1. near-interface Ga vacancy in a pseudomorphic In<sub>0.5</sub>Ga<sub>0.5</sub>As/InP(001) heterostructure, depth 8.1 Å in In<sub>0.5</sub>Ga<sub>0.5</sub>As from interface 1, 4 As nearest neighbours: HSE06 (remark: one site in one model; one charge is only metastable; the defect moves or rebonds away from this site; not converged with the cell's size; this method missed its lab check) ε(+3/+1) − E<sub>VBM</sub>, In<sub>0.5</sub>Ga<sub>0.5</sub>As -0.20 eV, E<sub>CBM</sub>(In<sub>0.5</sub>Ga<sub>0.5</sub>As) − ε(+3/+1) 0.71 eV, ε(+3/+1) − E<sub>VBM</sub>, InP 0.26 eV, E<sub>CBM</sub>(InP) − ε(+3/+1) 1.06 eV, ε(+2/+1) − E<sub>VBM</sub>, In<sub>0.5</sub>Ga<sub>0.5</sub>As -0.55 eV, E<sub>CBM</sub>(In<sub>0.5</sub>Ga<sub>0.5</sub>As) − ε(+2/+1) 1.07 eV
2. As on Ga's site with added H near the interface of Al2O3 on cation-terminated In0.5Ga0.5As(001), 0.6 Å into the In0.5Ga0.5As from interface 1, the upper cation-terminated (001) face of In0.5Ga0.5As against Al2O3: r2SCAN (remark: one site in one model; a metastable level in HSE06; the passivant doesn't stay bonded at the defect; the same calculation in HSE06 missed its lab check) ε(+3/+2) − E<sub>VBM</sub>, In<sub>0.5</sub>Ga<sub>0.5</sub>As 0.04 eV